Computed values

With r2SCAN meta-GGA, we obtain for IrO12P3Ta (space group P1, no. 1) a CBM effective mass of 18.00 m₀. Calculations on Ce2AlGe6 (space group C2/m) with r2SCAN meta-GGA yield an average Bader volume of Ce of 21.6 Å³, an average Bader volume of Al of 8.9 Å³ and an average Bader volume of Ge of 23.4 Å³. With r2SCAN+U, we obtain for Na2O13P2V3 (space group Pccn, no. 56) an average Bader volume of Na of 8.8 Å³, an average Bader volume of V of 7.1 Å³, an average Bader volume of P of 2.7 Å³ and an average Bader volume of O of 16.0 Å³. Calculations on SrCuIn4 (space group Cmcm) with r2SCAN meta-GGA yield a colour parameter L* of 88, a CIELAB a* of 1, a b* (CIELAB color) of 2 and a C* (CIELAB color) of 2. Calculations on AgMg2AlSe4 (space group I-42m) with r2SCAN+rVV10 yield a principal EFG component Vzz at the Ag site of 4.24 ×10²¹ V/m², a ηQ(Ag) of 0.00, a principal EFG component Vzz at the Mg site of 0.183 ×10²¹ V/m², a ηQ(Mg) of 0.00, an absolute value of the nuclear quadrupole coupling constant of magnesium of 0.878 MHz and a highest pure quadrupole resonance frequency of magnesium of 0.263 MHz. Calculations on CaI4Yb (space group C2/m, no. 12) with r2SCAN+rVV10 shifted to the HSE06 gap yield a RI (long-wavelength limit) of 1.90, a clamped-ion dielectric permittivity ε(∞) of 3.61, a n(589 nm) of 1.96, a Δn (long-wavelength limit) of 0.056, a birefringence value (Δn) at λ = 589 nm of 0.081 and a constringence of 18. With r2SCAN meta-GGA, we obtain for KAgF5 (space group C2/m) an enthalpy of formation of -1.7 eV per atom. With r2SCAN+rVV10 shifted to the HSE06 gap, we obtain for Cl8FrGa3 (space group C2/m, no. 12) a refractive index at 589 nm for light polarized along b of 1.74, a refractive index at 589 nm for light polarized at 29° to a of 1.75 and a refractive index n for 589 nm light polarised at 35° to the c axis of 1.78. With r2SCAN meta-GGA, we obtain for Mo3V8 (space group C2/m, no. 12) an average partial charge on vanadium by Bader partitioning of 0.35 e and an average partial charge on molybdenum by Bader partitioning of -0.95 e. Calculations on CuGa4Pd3 (space group R3, no. 146) with r2SCAN meta-GGA yield an electronic DOS at the Fermi energy of 0.17 per eV per atom. With r2SCAN+U, we obtain for CNaNiO7S (space group P2_1, no. 4) a largest sphere-integrated spin magnetisation of 1.47 Bohr magnetons and an energy difference E_non-AM − EAM between the most stable non-altermagnetic and altermagnetic orders of -7.8 meV per magnetic atom. Calculations on InNp2Pt2 (space group P4/mbm, no. 127) with r2SCAN meta-GGA yield a bulk modulus K of 103 GPa.